Calculated properties

Q: What does DFT-HSE06 give for Sc2Co3Pt (space group No. 166)?
A: The DOS within ~0.4 eV of E_F is 0.420 states/eV per atom, the spin polarization near the Fermi level is -27.34 % and the maximum site-projected spin moment is 1.850 μB.

Q: What does BEEF-vdW give for the neutral V_Pd defect (site 1 of 5) in Pd12CuSb3 (space group No. 123) (32-atom supercell)?
A: The DOS within ~0.4 eV of E_F is 0.460 states/eV per atom.

Q: What does DFT-HSE06 give for the C_N defect (next to 2 Ti and 4 V) in Zr2Ti3V3N4 (space group No. 6) (1 of 8 replaced)?
A: The DOS within ~0.4 eV of E_F is 0.384 states/eV per atom.

Task: estimate the DFT-HSE06 result for Ti4V3C2N5 (space group No. 2).
Answer: DOS within ~0.4 eV of E_F 0.353 states/eV per atom

Q: What does HSEsol give for Ga substituting for Ge in RuNiGe4 (space group I4/mcm) (12.5% Ga)?
A: The DOS within ~0.4 eV of E_F is 0.305 states/eV per atom.

Q: What does optPBE-vdW give for the Al_Si defect (next to 4 Si, 7 Ti and 1 V) in Ti7VSi8 (space group No. 47) (1 of 16 replaced)?
A: The DOS within ~0.4 eV of E_F is 0.645 states/eV per atom.

Q: What does DFT-PBEsol give for the neutral B_i defect in NbMo3As6 (space group No. 8) (30-atom supercell)?
A: The DOS within ~0.4 eV of E_F is 0.428 states/eV per atom.

Task: estimate the BEEF-vdW result for As substituting for Si in Zr3SiC (space group Cmcm) (25% As).
Answer: DOS within ~0.4 eV of E_F 0.588 states/eV per atom

Q: What does DFT-PBEsol give for the neutral H_i defect in V4C3 (space group No. 65) (28-atom supercell)?
A: The DOS within ~0.4 eV of E_F is 0.556 states/eV per atom.

Task: estimate the TASK result for the Zn_Co defect in Sc3Co2Pd (space group No. 123) (1 of 8 replaced).
Answer: DOS within ~0.4 eV of E_F 0.401 states/eV per atom, spin polarization near the Fermi level 20.94 % and maximum site-projected spin moment 1.416 μB

Q: What does DFT-PBEsol give for Pd2Au2Bi (space group No. 127)?
A: The DOS within ~0.4 eV of E_F is 0.457 states/eV per atom.

Task: estimate the DFT-r2SCAN result for TiMn2Pt (space group No. 123).
Answer: DOS within ~0.4 eV of E_F 0.912 states/eV per atom and maximum site-projected spin moment 3.777 μB

Q: What does vdW-DF2 give for MnAg8Cu2 (space group No. 12)?
A: The DOS within ~0.4 eV of E_F is 0.342 states/eV per atom, the spin polarization near the Fermi level is -20.63 % and the maximum site-projected spin moment is 3.772 μB.

Q: What does r2SCAN+SOC give for the neutral Bi_Sc defect (next to 2 Bi, 1 Se and 3 Te) in Sc4BiTe2Se (space group No. 10) (32-atom supercell)?
A: The DOS within ~0.4 eV of E_F is 0.533 states/eV per atom.

Task: estimate the DFT (LDA) result for RuWO5 (space group No. 51).
Answer: DOS within ~0.4 eV of E_F 0.253 states/eV per atom

Task: estimate the TM result for the neutral V_Nb defect in Nb2Pt9Au (space group No. 123) (24-atom supercell).
Answer: DOS within ~0.4 eV of E_F 0.766 states/eV per atom